Calculated properties

* (HClO)2(Cl2) (space group P21/c): r2SCAN+D4 formation energy -0.36 eV per atom
* Cs2NaP7 (space group Cm): HSEsol formation energy -0.38 eV per atom
* SiHF3 (space group R3m): r2SCAN+D4 formation energy -2.55 eV per atom
* BaCo$_2$Ru$_2$B$_4$ (barium cobalt ruthenium boride) (space group P$\bar{4}$): DFT-PBE formation energy -0.24 eV per atom
* WICl$_3$ (space group Cmmm): HSEsol formation energy -0.72 eV per atom
* CsCuTe$_4$ (cesium copper telluride) (space group Pnnm): r2SCAN+rVV10 formation energy -0.40 eV per atom
* BaAg$_2$GeSe$_4$ (space group I222): DFT-r2SCAN formation energy -0.85 eV per atom
* Ba18Dy7Ga5O36 (space group P321): DFT-HSE06 formation energy -2.77 eV per atom